With PET-OMAD-S+D3(BJ) (machine-learned potential), we obtain for CsKCaH4 [I4mm] a bulk modulus of 19 GPa.
With GGA-PBEsol, we obtain for pyrite-type RuTe2 (at 2 GPa) a bulk modulus of 142 GPa.
Calculations on CrRh2 [Cmcm] with SevenNet-0 (machine-learned potential) (remark: doubtful: it relaxed to a cell whose proportions differ from the given one's by over 8%) yield a bulk modulus of 234 GPa.
Calculations on La2SeSHF [No. 156] (1 + 1 superlattice) with SevenNet-l3i5 (machine-learned potential) yield a bulk modulus of 76 GPa.
With GGA-PBEsol, we obtain for AlSnO3 [No. 162] a bulk modulus of 109 GPa.
Calculations on NbVAl6 [No. 123] with PET-MAD-S 1.6 (machine-learned potential) yield a bulk modulus of 125 GPa.
With MACE-MPA-0 (machine-learned potential), we obtain for InGaAlSb3 [No. 9] a bulk modulus of 47 GPa.
Calculations on Mn2OsSi [F-43m] with HISS (remark: not the ground state) yield a bulk modulus of 190 GPa.
Calculations on BaSrIrGa [R3m] with PET-MAD-S 1.6 (machine-learned potential) yield a bulk modulus of 24 GPa.
With PET-MAD-S 1.6 (machine-learned potential), we obtain for Na2MgSbH [P4/mmm] a bulk modulus of 33 GPa.
Calculations on Ca2O2Cl3 [No. 12] with GGA-PBEsol yield a bulk modulus of 18 GPa.
Calculations on MnCr2Se4 [No. 2] with r2SCAN meta-GGA (remark: doubtful) yield a bulk modulus of 62 GPa.